Relaxed structures from a DFT study of Al(dmap)I2 adsorbed on Al-terminated Ni2Al3(10-11)

They can include metastable forms and reference structures, such as a clean host or a free molecule. Learned potentials proposed many of the starting structures, and made any amorphous part.

A slab (Al97C5H12I2NNi48O), relaxed in rev-vdW-DF2 with the first 80 atoms held:
166
Lattice="14.4624 0 0 -5.5086 13.3723 0 0 0 27.5" pbc="T T F"
Al 3.022 0.398 6
Al 11.372 2.069 6
Al 5.26 3.741 6
Al -0.852 5.412 6
Al 7.498 7.084 6
Al 1.386 8.755 6
Al 9.737 10.427 6
Al 3.625 12.099 6
Al 5.679 1.039 6.107
Al 8.526 1.554 6.054
Al -0.432 2.711 6.107
Al 2.414 3.226 6.054
Al 7.918 4.382 6.107
Al 10.764 4.897 6.054
Al 1.806 6.054 6.107
Al 4.652 6.569 6.054
Al 10.156 7.725 6.107
Al -1.46 8.24 6.054
Al 4.044 9.397 6.107
Al 6.891 9.912 6.054
Al -2.068 11.068 6.107
Al 0.779 11.583 6.054
Al 6.283 12.74 6.107
Al -5.333 13.255 6.054
Ni 1.365 1.507 7.418
Ni 9.716 3.178 7.418
Ni 3.604 4.85 7.418
Ni -2.508 6.521 7.418
Ni 5.842 8.193 7.418
Ni -0.27 9.864 7.418
Ni 8.081 11.536 7.418
Ni 1.969 13.207 7.418
Ni 10.133 0.478 7.528
Ni 4.022 2.149 7.528
Ni 12.372 3.821 7.528
Ni 6.26 5.492 7.528
Ni 0.148 7.164 7.528
Ni 8.498 8.835 7.528
Ni 2.386 10.507 7.528
Ni -3.725 12.178 7.528
Al 5.819 0.945 8.839
Al -0.292 2.617 8.839
Al 8.058 4.288 8.839
Al 1.946 5.96 8.839
Al 10.296 7.631 8.839
Al 4.184 9.303 8.839
Al -1.928 10.974 8.839
Al 6.423 12.646 8.839
Al 2.973 0.43 8.892
Al 8.477 1.587 8.946
Al 11.324 2.102 8.892
Al 2.365 3.258 8.946
Al 5.212 3.773 8.892
Al 10.716 4.929 8.946
Al -0.9 5.445 8.892
Al 4.604 6.601 8.946
Al 7.45 7.116 8.892
Al -1.508 8.273 8.946
Al 1.338 8.788 8.892
Al 6.843 9.944 8.946
Al 9.689 10.459 8.892
Al 0.73 11.616 8.946
Al 3.577 12.131 8.892
Al -5.381 13.287 8.946
Ni 10.275 0.383 10.257
Ni 4.163 2.054 10.257
Ni 12.514 3.726 10.257
Ni 6.402 5.397 10.257
Ni 0.29 7.069 10.257
Ni 8.64 8.74 10.257
Ni 2.529 10.412 10.257
Ni -3.583 12.083 10.257
Ni 12.932 1.025 10.366
Ni 6.82 2.696 10.366
Ni 0.708 4.368 10.366
Ni 9.058 6.04 10.366
Ni 2.946 7.711 10.366
Ni -3.166 9.383 10.366
Ni 5.185 11.054 10.366
Ni -0.927 12.726 10.366
Al 8.613 1.507 11.65
Al 2.495 3.179 11.636
Al 10.837 4.843 11.638
Al 6.973 9.85 11.647
Al 5.808 0.948 11.694
Al -0.309 2.638 11.716
Al 5.17 3.782 11.75
Al 8.023 4.318 11.737
Al 1.907 5.974 11.729
Al 4.748 6.495 11.668
Al 10.271 7.638 11.707
Al -1.363 8.196 11.669
Al 4.17 9.308 11.699
Al -1.954 11 11.734
Al 0.861 11.522 11.689
Al 3.527 12.18 11.736
Al 6.394 12.667 11.716
Al -5.25 13.204 11.655
Al 2.936 0.465 11.772
Al 11.295 2.125 11.787
Al -0.946 5.463 11.783
Al 7.415 7.141 11.781
Al 1.304 8.83 11.782
Al 9.645 10.491 11.767
Ni -3.037 9.28 13.139
Ni 13.095 0.918 13.201
Ni 7 2.59 13.174
Ni 0.913 4.252 13.248
Ni 3.551 4.902 13.212
Ni 9.247 5.91 13.228
Ni 3.107 7.579 13.154
Ni 5.362 10.925 13.175
Ni -0.766 12.611 13.225
Ni 1.266 1.574 13.288
Ni 9.647 3.22 13.284
Ni -2.592 6.6 13.282
Ni 5.741 8.225 13.306
Ni -0.329 9.948 13.293
Ni 7.988 11.589 13.277
Ni 1.845 13.258 13.298
Al 5.54 1.16 14.408
Al 8.755 1.363 14.44
Al -0.566 2.831 14.449
Al 2.774 3.015 14.387
Al 5.338 3.828 14.441
Al 11.138 4.677 14.393
Al 7.157 9.711 14.43
Al 3.589 12.041 14.39
Al 2.98 0.331 14.469
Al 11.361 2.009 14.511
Al 7.921 4.376 14.524
Al -0.735 5.56 14.479
Al 7.453 6.999 14.487
Al 10.043 7.797 14.46
Al -1.335 8.191 14.503
Al 1.337 8.623 14.491
Al 3.949 9.427 14.457
Al 9.758 10.448 14.481
Al -2.11 11.049 14.525
Al 6.191 12.76 14.471
Al -5.131 13.108 14.451
Al 1.904 6.008 14.606
Al 4.766 6.458 14.581
Al 0.908 11.508 14.669
O 1.139 11.305 16.576
Al 1.963 9.628 16.72
I 3.238 6.07 17.093
H -1.172 12.761 17.11
H 5.768 0.448 17.256
H -0.54 8.1 17.413
I 4.408 10.082 17.642
C -0.282 12.982 17.72
H -0.969 10.332 17.768
C 0.611 11.77 17.846
H 0.677 7.266 18.413
C -0.004 8.127 18.373
C -0.123 10.569 18.433
N 0.789 9.382 18.465
H 1.491 12.026 18.468
H -0.615 13.308 18.717
H -0.726 8.076 19.205
H -0.514 10.772 19.446
H 2.288 8.535 19.697
C 1.566 9.361 19.731
H 2.121 10.299 19.85
H 0.88 9.223 20.583

A slab (Al97C5H12I2NNi48O), relaxed in rev-vdW-DF2 with the first 80 atoms held:
166
Lattice="14.4624 0 0 -5.5086 13.3723 0 0 0 27.5" pbc="T T F"
Al 3.022 0.398 6
Al 11.372 2.069 6
Al 5.26 3.741 6
Al -0.852 5.412 6
Al 7.498 7.084 6
Al 1.386 8.755 6
Al 9.737 10.427 6
Al 3.625 12.099 6
Al 5.679 1.039 6.107
Al 8.526 1.554 6.054
Al -0.432 2.711 6.107
Al 2.414 3.226 6.054
Al 7.918 4.382 6.107
Al 10.764 4.897 6.054
Al 1.806 6.054 6.107
Al 4.652 6.569 6.054
Al 10.156 7.725 6.107
Al -1.46 8.24 6.054
Al 4.044 9.397 6.107
Al 6.891 9.912 6.054
Al -2.068 11.068 6.107
Al 0.779 11.583 6.054
Al 6.283 12.74 6.107
Al -5.333 13.255 6.054
Ni 1.365 1.507 7.418
Ni 9.716 3.178 7.418
Ni 3.604 4.85 7.418
Ni -2.508 6.521 7.418
Ni 5.842 8.193 7.418
Ni -0.27 9.864 7.418
Ni 8.081 11.536 7.418
Ni 1.969 13.207 7.418
Ni 10.133 0.478 7.528
Ni 4.022 2.149 7.528
Ni 12.372 3.821 7.528
Ni 6.26 5.492 7.528
Ni 0.148 7.164 7.528
Ni 8.498 8.835 7.528
Ni 2.386 10.507 7.528
Ni -3.725 12.178 7.528
Al 5.819 0.945 8.839
Al -0.292 2.617 8.839
Al 8.058 4.288 8.839
Al 1.946 5.96 8.839
Al 10.296 7.631 8.839
Al 4.184 9.303 8.839
Al -1.928 10.974 8.839
Al 6.423 12.646 8.839
Al 2.973 0.43 8.892
Al 8.477 1.587 8.946
Al 11.324 2.102 8.892
Al 2.365 3.258 8.946
Al 5.212 3.773 8.892
Al 10.716 4.929 8.946
Al -0.9 5.445 8.892
Al 4.604 6.601 8.946
Al 7.45 7.116 8.892
Al -1.508 8.273 8.946
Al 1.338 8.788 8.892
Al 6.843 9.944 8.946
Al 9.689 10.459 8.892
Al 0.73 11.616 8.946
Al 3.577 12.131 8.892
Al -5.381 13.287 8.946
Ni 10.275 0.383 10.257
Ni 4.163 2.054 10.257
Ni 12.514 3.726 10.257
Ni 6.402 5.397 10.257
Ni 0.29 7.069 10.257
Ni 8.64 8.74 10.257
Ni 2.529 10.412 10.257
Ni -3.583 12.083 10.257
Ni 12.932 1.025 10.366
Ni 6.82 2.696 10.366
Ni 0.708 4.368 10.366
Ni 9.058 6.04 10.366
Ni 2.946 7.711 10.366
Ni -3.166 9.383 10.366
Ni 5.185 11.054 10.366
Ni -0.927 12.726 10.366
Al 8.603 1.489 11.637
Al 10.842 4.849 11.644
Al 4.726 6.503 11.646
Al -1.381 8.185 11.646
Al 6.968 9.86 11.65
Al 0.863 11.538 11.628
Al -5.243 13.208 11.649
Al 5.792 0.963 11.718
Al -0.31 2.639 11.735
Al 2.494 3.175 11.669
Al 5.174 3.798 11.742
Al 8.018 4.313 11.715
Al 10.266 7.648 11.718
Al 4.158 9.319 11.721
Al -1.962 11.003 11.707
Al 6.391 12.667 11.729
Al 2.941 0.459 11.769
Al 11.275 2.124 11.752
Al -0.944 5.474 11.79
Al 1.882 5.985 11.79
Al 7.403 7.142 11.772
Al 1.308 8.828 11.769
Al 9.646 10.489 11.773
Al 3.544 12.152 11.785
Ni 13.117 0.914 13.205
Ni 7.011 2.571 13.183
Ni 9.617 3.228 13.233
Ni 3.549 4.871 13.233
Ni 9.217 5.925 13.193
Ni 3.114 7.59 13.194
Ni -3.013 9.285 13.171
Ni -0.357 9.938 13.216
Ni 5.359 10.937 13.221
Ni -0.735 12.596 13.186
Ni 1.313 1.572 13.277
Ni 0.869 4.25 13.296
Ni -2.599 6.582 13.294
Ni 5.749 8.252 13.286
Ni 7.999 11.596 13.285
Ni 1.887 13.256 13.289
Al 8.798 1.384 14.425
Al 11.399 2.098 14.441
Al 5.306 3.742 14.43
Al 11.007 4.712 14.407
Al 4.881 6.396 14.439
Al -1.257 8.14 14.417
Al 7.166 9.726 14.428
Al 1.085 11.343 14.395
Al -5.066 13.098 14.438
Al 3.054 0.378 14.47
Al 5.596 1.094 14.462
Al 2.7 3.06 14.542
Al 7.881 4.405 14.488
Al 7.492 7.05 14.482
Al 10.085 7.772 14.482
Al 1.327 8.635 14.476
Al 3.915 9.445 14.475
Al 9.763 10.432 14.488
Al -2.11 11.103 14.475
Al 3.658 12.103 14.503
Al 6.228 12.803 14.492
Al -0.438 2.688 14.562
Al -0.871 5.454 14.578
Al 1.962 6.004 14.665
O -0.694 5.494 16.49
Al 1.078 4.951 16.824
H -1.766 7.216 16.864
I -0.284 2.371 17.314
H 11.209 5.411 17.443
C -1.325 6.366 17.434
I 3.36 3.385 17.46
H 0.263 7.779 17.68
H 2.431 7.331 17.969
C 12.001 5.665 18.165
C -0.2 6.982 18.283
H 12.318 4.728 18.64
N 0.895 6.007 18.595
H 11.566 6.333 18.924
C 2.15 6.76 18.866
H 2.951 6.048 19.1
H -0.585 7.425 19.218
H -0.343 4.603 19.607
H 2 7.447 19.715
C 0.574 5.172 19.782
H 1.398 4.465 19.949
H 0.45 5.816 20.668

A slab (Al97C5H12I2NNi48O), relaxed in rev-vdW-DF2 with the first 80 atoms held:
166
Lattice="14.4624 0 0 -5.5086 13.3723 0 0 0 27.5" pbc="T T F"
Al 3.022 0.398 6
Al 11.372 2.069 6
Al 5.26 3.741 6
Al -0.852 5.412 6
Al 7.498 7.084 6
Al 1.386 8.755 6
Al 9.737 10.427 6
Al 3.625 12.099 6
Al 5.679 1.039 6.107
Al 8.526 1.554 6.054
Al -0.432 2.711 6.107
Al 2.414 3.226 6.054
Al 7.918 4.382 6.107
Al 10.764 4.897 6.054
Al 1.806 6.054 6.107
Al 4.652 6.569 6.054
Al 10.156 7.725 6.107
Al -1.46 8.24 6.054
Al 4.044 9.397 6.107
Al 6.891 9.912 6.054
Al -2.068 11.068 6.107
Al 0.779 11.583 6.054
Al 6.283 12.74 6.107
Al -5.333 13.255 6.054
Ni 1.365 1.507 7.418
Ni 9.716 3.178 7.418
Ni 3.604 4.85 7.418
Ni -2.508 6.521 7.418
Ni 5.842 8.193 7.418
Ni -0.27 9.864 7.418
Ni 8.081 11.536 7.418
Ni 1.969 13.207 7.418
Ni 10.133 0.478 7.528
Ni 4.022 2.149 7.528
Ni 12.372 3.821 7.528
Ni 6.26 5.492 7.528
Ni 0.148 7.164 7.528
Ni 8.498 8.835 7.528
Ni 2.386 10.507 7.528
Ni -3.725 12.178 7.528
Al 5.819 0.945 8.839
Al -0.292 2.617 8.839
Al 8.058 4.288 8.839
Al 1.946 5.96 8.839
Al 10.296 7.631 8.839
Al 4.184 9.303 8.839
Al -1.928 10.974 8.839
Al 6.423 12.646 8.839
Al 2.973 0.43 8.892
Al 8.477 1.587 8.946
Al 11.324 2.102 8.892
Al 2.365 3.258 8.946
Al 5.212 3.773 8.892
Al 10.716 4.929 8.946
Al -0.9 5.445 8.892
Al 4.604 6.601 8.946
Al 7.45 7.116 8.892
Al -1.508 8.273 8.946
Al 1.338 8.788 8.892
Al 6.843 9.944 8.946
Al 9.689 10.459 8.892
Al 0.73 11.616 8.946
Al 3.577 12.131 8.892
Al -5.381 13.287 8.946
Ni 10.275 0.383 10.257
Ni 4.163 2.054 10.257
Ni 12.514 3.726 10.257
Ni 6.402 5.397 10.257
Ni 0.29 7.069 10.257
Ni 8.64 8.74 10.257
Ni 2.529 10.412 10.257
Ni -3.583 12.083 10.257
Ni 12.932 1.025 10.366
Ni 6.82 2.696 10.366
Ni 0.708 4.368 10.366
Ni 9.058 6.04 10.366
Ni 2.946 7.711 10.366
Ni -3.166 9.383 10.366
Ni 5.185 11.054 10.366
Ni -0.927 12.726 10.366
Al 8.602 1.497 11.646
Al 2.491 3.179 11.644
Al 10.84 4.839 11.643
Al 4.73 6.509 11.648
Al 6.977 9.856 11.641
Al 5.802 0.963 11.711
Al -0.323 2.648 11.733
Al 8.027 4.302 11.727
Al -0.96 5.466 11.739
Al 1.903 5.985 11.749
Al 10.264 7.653 11.716
Al -1.369 8.198 11.663
Al 4.142 9.327 11.739
Al -1.953 10.99 11.715
Al 0.87 11.518 11.689
Al 6.41 12.658 11.702
Al -5.252 13.205 11.652
Al 2.93 0.462 11.765
Al 11.289 2.121 11.789
Al 5.174 3.794 11.772
Al 7.418 7.133 11.769
Al 1.287 8.814 11.77
Al 9.65 10.491 11.777
Al 3.543 12.167 11.769
Ni 13.1 0.917 13.213
Ni 7.013 2.568 13.223
Ni 9.234 5.918 13.19
Ni -2.592 6.602 13.242
Ni 3.112 7.582 13.202
Ni 5.792 8.24 13.244
Ni -2.999 9.265 13.198
Ni 5.363 10.927 13.18
Ni -0.779 12.63 13.162
Ni 1.272 1.559 13.264
Ni 9.638 3.223 13.296
Ni 0.914 4.265 13.251
Ni 3.531 4.906 13.282
Ni -0.349 9.952 13.281
Ni 7.986 11.603 13.286
Ni 1.858 13.237 13.286
Al 8.85 1.282 14.403
Al 2.709 3.015 14.406
Al 11.054 4.746 14.416
Al -0.807 5.481 14.398
Al 4.913 6.419 14.434
Al 7.151 9.74 14.435
Al 6.111 12.812 14.43
Al -5.096 13.093 14.447
Al 3.013 0.359 14.469
Al 5.599 1.083 14.475
Al 11.412 2.093 14.513
Al -0.488 2.787 14.497
Al 5.302 3.745 14.471
Al 7.879 4.422 14.491
Al 7.534 7.073 14.48
Al 10.116 7.752 14.492
Al -1.208 8.114 14.512
Al 1.472 8.907 14.469
Al 4.092 9.354 14.542
Al 9.756 10.422 14.482
Al -2.104 11.086 14.498
Al 3.522 11.924 14.453
Al 1.836 6.069 14.635
Al 0.82 11.549 14.677
O 1.787 6.292 16.561
Al 1.044 7.998 16.767
H 3.45 4.122 16.924
I 0.432 11.885 17.299
I -1.574 7.956 17.453
H 3.763 7.637 17.628
H 1.182 4.689 17.721
C 1.963 5.472 17.741
C 3.324 4.798 17.782
H 4.155 5.518 17.764
H 3.428 9.249 18.306
C 3.337 8.169 18.488
N 1.895 7.832 18.642
H 3.406 4.192 18.697
C 1.682 6.388 18.96
H 0.627 6.294 19.256
H 3.888 7.898 19.404
H 1.418 9.733 19.431
C 1.323 8.678 19.719
H 2.31 6.101 19.821
H 0.259 8.443 19.845
H 1.86 8.497 20.665

A slab (Al97C5H12I2NNi48O), relaxed in rev-vdW-DF2 with the first 80 atoms held:
166
Lattice="14.4624 0 0 -5.5086 13.3723 0 0 0 27.5" pbc="T T F"
Al 3.022 0.398 6
Al 11.372 2.069 6
Al 5.26 3.741 6
Al -0.852 5.412 6
Al 7.498 7.084 6
Al 1.386 8.755 6
Al 9.737 10.427 6
Al 3.625 12.099 6
Al 5.679 1.039 6.107
Al 8.526 1.554 6.054
Al -0.432 2.711 6.107
Al 2.414 3.226 6.054
Al 7.918 4.382 6.107
Al 10.764 4.897 6.054
Al 1.806 6.054 6.107
Al 4.652 6.569 6.054
Al 10.156 7.725 6.107
Al -1.46 8.24 6.054
Al 4.044 9.397 6.107
Al 6.891 9.912 6.054
Al -2.068 11.068 6.107
Al 0.779 11.583 6.054
Al 6.283 12.74 6.107
Al -5.333 13.255 6.054
Ni 1.365 1.507 7.418
Ni 9.716 3.178 7.418
Ni 3.604 4.85 7.418
Ni -2.508 6.521 7.418
Ni 5.842 8.193 7.418
Ni -0.27 9.864 7.418
Ni 8.081 11.536 7.418
Ni 1.969 13.207 7.418
Ni 10.133 0.478 7.528
Ni 4.022 2.149 7.528
Ni 12.372 3.821 7.528
Ni 6.26 5.492 7.528
Ni 0.148 7.164 7.528
Ni 8.498 8.835 7.528
Ni 2.386 10.507 7.528
Ni -3.725 12.178 7.528
Al 5.819 0.945 8.839
Al -0.292 2.617 8.839
Al 8.058 4.288 8.839
Al 1.946 5.96 8.839
Al 10.296 7.631 8.839
Al 4.184 9.303 8.839
Al -1.928 10.974 8.839
Al 6.423 12.646 8.839
Al 2.973 0.43 8.892
Al 8.477 1.587 8.946
Al 11.324 2.102 8.892
Al 2.365 3.258 8.946
Al 5.212 3.773 8.892
Al 10.716 4.929 8.946
Al -0.9 5.445 8.892
Al 4.604 6.601 8.946
Al 7.45 7.116 8.892
Al -1.508 8.273 8.946
Al 1.338 8.788 8.892
Al 6.843 9.944 8.946
Al 9.689 10.459 8.892
Al 0.73 11.616 8.946
Al 3.577 12.131 8.892
Al -5.381 13.287 8.946
Ni 10.275 0.383 10.257
Ni 4.163 2.054 10.257
Ni 12.514 3.726 10.257
Ni 6.402 5.397 10.257
Ni 0.29 7.069 10.257
Ni 8.64 8.74 10.257
Ni 2.529 10.412 10.257
Ni -3.583 12.083 10.257
Ni 12.932 1.025 10.366
Ni 6.82 2.696 10.366
Ni 0.708 4.368 10.366
Ni 9.058 6.04 10.366
Ni 2.946 7.711 10.366
Ni -3.166 9.383 10.366
Ni 5.185 11.054 10.366
Ni -0.927 12.726 10.366
Al 8.601 1.5 11.643
Al 2.492 3.185 11.63
Al 10.841 4.839 11.638
Al 4.734 6.509 11.637
Al -1.38 8.196 11.645
Al 6.973 9.853 11.643
Al 5.801 0.962 11.708
Al -0.318 2.643 11.727
Al 8.03 4.302 11.725
Al 10.268 7.651 11.713
Al 4.146 9.325 11.736
Al -1.956 10.992 11.715
Al 0.872 11.523 11.683
Al 6.4 12.655 11.712
Al -5.252 13.202 11.658
Al 2.931 0.465 11.766
Al 11.287 2.121 11.786
Al 5.183 3.789 11.78
Al -0.944 5.463 11.777
Al 1.904 5.988 11.752
Al 7.42 7.134 11.768
Al 1.278 8.812 11.75
Al 9.648 10.488 11.775
Al 3.543 12.177 11.761
Ni 13.088 0.913 13.205
Ni 7.012 2.567 13.22
Ni 9.246 5.917 13.196
Ni -2.591 6.593 13.25
Ni 3.128 7.58 13.214
Ni 5.79 8.238 13.234
Ni -2.997 9.268 13.2
Ni 5.364 10.91 13.219
Ni -0.778 12.622 13.169
Ni 1.267 1.559 13.272
Ni 9.636 3.217 13.291
Ni 0.922 4.261 13.259
Ni 3.545 4.895 13.258
Ni -0.342 9.96 13.256
Ni 7.987 11.602 13.287
Ni 1.85 13.243 13.282
Al 8.839 1.28 14.401
Al 2.755 2.989 14.363
Al 11.071 4.72 14.406
Al 4.935 6.397 14.41
Al -1.162 8.095 14.424
Al 1.448 8.907 14.426
Al 7.175 9.722 14.427
Al 3.507 11.915 14.423
Al 6.112 12.799 14.448
Al 2.994 0.329 14.469
Al 5.578 1.092 14.463
Al 11.393 2.067 14.512
Al -0.512 2.786 14.479
Al 5.314 3.748 14.497
Al 7.886 4.417 14.488
Al -0.791 5.474 14.475
Al 7.531 7.067 14.48
Al 10.101 7.772 14.48
Al 9.77 10.448 14.482
Al -2.086 11.068 14.509
Al -5.126 13.111 14.463
Al 1.885 6.034 14.634
Al 4.111 9.331 14.585
Al 0.838 11.541 14.678
O 2.198 6.299 16.515
Al 1.857 8.129 16.753
H 1.236 3.742 16.982
H 3.031 3.73 17.084
I 0.426 11.781 17.319
H -1.05 7.719 17.512
I 4.393 8.855 17.472
C 2.105 4.062 17.579
C 2.112 5.564 17.763
H -0.018 5.74 17.832
H 3.004 5.856 18.352
C 0.841 6.065 18.441
C -0.571 8.064 18.44
N 0.831 7.563 18.482
H -0.566 9.162 18.451
H 2.055 3.562 18.558
H -1.131 7.678 19.309
H 0.727 5.661 19.462
C 1.489 8.068 19.715
H 1.554 9.163 19.666
H 2.504 7.659 19.794
H 0.9 7.771 20.598
